First-principles data

Compound, System, Theory, Remark, Result
cluster of 6 Co atoms on the bare (010) surface of α-MoO3, "most stable structure located, not reacted with the substrate", DFT (PBEsol), the same calculation in r2SCAN+rVV10 missed its lab check; an atom lies within the surface; may include a change of the surface itself; includes the cost of raising sunken adatoms to the surface, "energy gain per atom on clustering of isolated adatoms (positive if clustering is favorable) -0.58 eV; single-atom removal energy, referenced to an isolated adatom on the surface -1.26 eV"
gas-phase ion-pair formation e⁻ + InMe2(iPr-amd) → InMe(iPr-amd)⁺ + CH3⁻ + e⁻, "iPr-amd: N,N'-diisopropylacetamidinato", PBE0-D3(BJ)//ωB97X-D3(BJ), not checked against measurements, "Eth (thermochemical, 0 K) 8.03 eV"
amorphous In-Ga-Zn oxide (In:Ga:Zn = 1:4:1), "O atom (bonded to 1 In, 2 Ga and 1 Zn; 3.87 Å from the defect) at an O vacancy (charge +2; the missing O was bonded to 3 Ga; nearest metals Ga at 2.3 Å, Ga at 2.3 Å, Ga at 2.9 Å, Zn at 3.0 Å and Ga at 3.0 Å)", LAK on r2SCAN geometries, such values missed their lab check; a learned potential made the glass; includes a lasting rearrangement of the glass, C_Q(¹⁷O) -2.47 MHz
polar o-HfO2 co-doped on the cation sublattice with Si (3.12%) and Ce (3.12%), "unstressed, one Hf30SiCeO64 SQS, uniform polarization inversion, SA-type oxygen displacement across the cation planes, Pbcm structure on the path", r2SCAN+rVV10, -, VTS per cation 32.56 Å3; calculated energy band gap (at the transition state) 2.23 eV